First-principles data

r²SCAN run on Ni6In2N (P4/mmm), neutral N interstitial, 36-atom cell finished: density of states within about 0.4 eV of the Fermi energy = 0.689 states/eV per atom